When C14H8N2 in P2_1 (pressure: 1.5 GPa) is calculated with SCC-DFTB+LJ (tight binding) (remark: doubtful: this method may have relaxed the cell to another structure than the given one), the average electron effective mass is 9.03 m_0. When AgYS2 in R3m is calculated with DFT-HSE06, the average electron effective mass is 0.59 m_0. We ran DFT-HSE06 on Zn2Sb2O7 in C2/m (under uniaxial strain of -1.2% in the [001] direction) and found that its average electron effective mass is 0.30 m_0. We ran vdW-DF-C09 on RbAuF6 in R-3 (remark: doubtful) and found that its average electron effective mass is 5.69 m_0. We ran r²SCAN+D3(BJ) on Ba2Ag2ZnO2Se2 in I4/mmm and found that its average electron effective mass is 0.17 m_0. We ran r²SCAN+D3(BJ) on MoH3F3 in R3m (pressure: 4 GPa) and found that its average electron effective mass is 2.88 m_0. We ran DFT (LDA) on NaZrPO5 in C2/c (+3.6% equibiaxial strain in (001)) (remark: doubtful) and found that its average electron effective mass is 1.45 m_0. We ran DFT-r2SCAN on OsTlBr6 in R-3m (+1.5% uniaxial strain along [11-20]) (remark: doubtful) and found that its average electron effective mass is 2.08 m_0. When Ca4PdS6 in R-3c is calculated with DFT-PBEsol, the average electron effective mass is 0.34 m_0. When Hf3ZrO8 in P-1 is calculated with DFT-r2SCAN, the average electron effective mass is 0.98 m_0. When C20H16Br2 in P-1 is calculated with HISS, the average electron effective mass is 1.56 m_0. When MgGaF5 in C2/c ((100)-plane biaxial strain: -3.6%, cell clamped out of plane) is calculated with DFT-HSE06, the average electron effective mass is 0.56 m_0. When C4H10Se in P2_1 (pressure: 3 GPa) is calculated with mTASK, the average electron effective mass is 1.34 m_0. We ran rev-vdW-DF2 on AsFCl2 in Cm and found that its average electron effective mass is 0.95 m_0. We ran mTASK on BePb3S4 in I-42m and found that its average electron effective mass is 1.05 m_0. We ran rVV10 on C14H14Cl2HgN2O in P-1 (remark: doubtful: the cell isn't fully relaxed) and found that its average electron effective mass is 2.97 m_0. When CdHgSi2P4 in I-4 is calculated with DFT-r2SCAN, the average electron effective mass is 0.32 m_0. When Sc4SiO8 in C2/m is calculated with DFT-PBEsol, the average electron effective mass is 2.34 m_0. When P2SSe2 in C2/m (pressure: 0.5 GPa) is calculated with rev-vdW-DF2 (remark: doubtful: the gap is so narrow that the bands may be inverted), the average electron effective mass is 0.13 m_0. When OsCuC5N6O in I4mm is calculated with LAK (remark: doubtful), the average electron effective mass is 2.73 m_0. We ran OFR2 on C10H14MgN4O8 in P-1 (pressure: 1 GPa) (remark: doubtful) and found that its average electron effective mass is 2.29 m_0. When C5N4 in R3c is calculated with HSE06+D3 (remark: doubtful), the average electron effective mass is 2.75 m_0. When Ga4AlAs3Sb2 in Imm2 (at 2 GPa) is calculated with LAK (remark: doubtful), the average electron effective mass is 0.10 m_0. When Sr10N4SeS3 in P1 (-2% biaxial strain in the (010) plane) is calculated with rev-vdW-DF2, the average electron effective mass is 0.27 m_0. When silver antimony disulfide (AgSbS2) in Pnma is calculated with DFT-HSE06, the average electron effective mass is 0.37 m_0. When PbHfSiO5 in C2/c (+1.5% biaxial strain in the (100) plane) is calculated with DFT-r2SCAN (remark: doubtful), the average electron effective mass is 1.43 m_0. When Bi4S3Te3 in Cm (-3% equibiaxial strain in (0001)) is calculated with DFT (LDA), the average electron effective mass is 0.19 m_0. We ran DFT-r2SCAN on BaSrLaBiO6 in Cm (on the lattice of BaSrLaTaO6) and found that its average electron effective mass is 0.49 m_0. We ran EV93 on Ba2SbBr in R-3m and found that its average electron effective mass is 0.49 m_0. When SrZrSO6 in P312 is calculated with DFT-r2SCAN, the average electron effective mass is 0.62 m_0. We ran DFT (LDA) on Tl2ZnF4 in I4/mmm and found that its average electron effective mass is 0.43 m_0. We ran DFT-HSE06 on Be2SSe in I-42d (-1% equibiaxial strain in (100)) (remark: doubtful) and found that its average electron effective mass is 0.34 m_0.